Calculated properties

crystal & space group & case & expt. & functional & remark & result \\
\hline
ordered Cd0.2Zn0.8O & C2/m & using the MgZn4O5 cell parameters & - & SCAN+rVV10 & - & computed bandgap 1.3 eV \\
ordered Cd0.4Zn0.6O & Cm & +2.4% [100] uniaxial strain & Cd0.4Zn0.6O (alloy, wurtzite, P63mc): optical gap 2.95 eV (direct, electrodeposited polycrystalline film, optical transmission) & HSE06 & - & computed minimum direct band gap 1.599 eV; ΔE vs. the undeformed cell 3.268 meV/atom; longitudinal stress in uniaxial tension (+) or compression (−) 3.294 GPa \\
Ba2MgCaSe4 & P2/m & - & - & r2SCAN+D3(BJ) & - & static dielectric constant 16 \\
Zr2SnS2Se4 & P3m1 & - & - & r2SCAN+D3(BJ) & - & average volume per atom 25 A^3/atom \\
Au3AgZn2 & P4/mmm & - & - & HSE06 & doubtful: it relaxed to a cell whose proportions differ from the given one's by over 8% & minimum optical phonon frequency ω_min at the Γ point (imaginary modes negative) 54.75 cm^-1 \\
ZnAl3 & C2/m & - & - & LDA & - & computed bandgap 0.0 eV \\
ordered In0.25Al0.75P0.5Sb0.5 & Cm & +0.75% [010]/[001] shear strain & - & SevenNet-0 (machine-learned potential) & - & ΔE vs. the undeformed cell 0.080 meV/atom; σ_shear 0.130 GPa \\
InZn2 & R-3m & - & - & HSE06 & - & density of electronic states g(E) within roughly 0.2 eV on either side of the Fermi level 0.329 states/eV per atom; average Fermi velocity 12.49 10⁵ m/s \\